ferroelectric orthorhombic (Pca2_1) ZrO2 with 3.12% uncompensated oxygen vacancies (per O site), pseudomorphic to the polar phase's (001) plane biaxially strained by -2%, adopting its own minimum-energy orientation, Zr32O62 cell by r2SCAN+rVV10 → mean Bader charge of Zr 2.61 e, mean Bader charge of O -1.35 e
ZrO2 in the polar orthorhombic Pca2_1 structure with N substituted on 1.56% and F on 1.56% of the anion sites, Zr32O62NF periodic cell, no epitaxial constraint, relaxed lattice by r2SCAN+rVV10 → mean Bader charge of Zr 2.69 e